Simulation summary

Formula; Space group; System; Method; Remark; Result
an extra Zr atom in hydrogenated amorphous silicon nitride (SiN:H) with 20% H; -; charge 0, mean over cells; DFT-r2SCAN; "the glass is a bond-switching model; the guest binds to a flaw of the glass in some cells"; "Bader charge on the zirconium (Zr) atom before migration 2.35 e; total spin moment at the initial state (IS) of the hop 0.0 μB; shortest interatomic distance to Zr in the initial state of migration 1.83 Å; glass strain energy at the initial minimum of the migration path 10.58 eV"
hydroxylated anatase TiO2(001), with 4.7 terminal OH per nm²; -; Zr atom (bonded to 4 Cl, and to 3 O of the surface) of intact adsorbed ZrCl4, coverage 0.78 per nm²; r²SCAN on r²SCAN+rVV10 geometries; the real surface's full reconstruction is left out; "Bader charge on Zr in the ground state 2.53 e; Bader atomic charge q(Zr) in the core-hole final state, hole charge counted 2.49 e; core-hole-induced increase in the adsorbate's Bader electron count (overestimates CT) 0.51"
pristine (-111) facet of m-ZrO2; -; "surface Zr atom (bonded to 6 O, and to N of the adsorbate; 0.9 Å below the adsorbate-free surface's top heavy atom; one of 2 alike) beside intact adsorbed Sn(NMe2)4, adsorption density 0.75 nm⁻²"; r²SCAN on r²SCAN+rVV10 geometries; -; "Bader charge on Zr in the ground state 2.63 e; CLS_max − CLS_min for Zr 3d5/2 over like atoms (initial state) 0.20 eV"
orthorhombic Hf0.5Zr0.5O2 between TiN(111) electrodes with 5.6 more O per nm²; -; "Zr atom (bonded to 6 O at 2.06 to 2.34 Å and 1 H at 2.27 Å; bonded to the added H; 2.8 Å into the orthorhombic Hf0.5Zr0.5O2 from the electrode's outer plane that the polarization points away from) at H on O's site (1.2 Å outside the electrode's outer plane that the polarization points away from) in a stack"; DFT-r2SCAN; "one small model of the interface; the oxide has a head-to-head domain wall"; Bader charge on Zr in the ground state 2.52 e
titanium monosilicide; Pnma, no. 62; vacancy-assisted Zr migration, substituting for Ti, with an Ti vacancy partner, cell setting b < c < a; DFT-r2SCAN; -; "Bader charge on Zr in the most stable configuration 1.33 e; m_Zr, lowest-energy state 0 μB; defect-induced volume change upon relaxation, lowest-energy state 4.1 Å3; shortest Zr–Si interatomic distance in the most stable configuration 2.63 Å; shortest Zr–Ti interatomic distance in the most stable configuration 3.19 Å"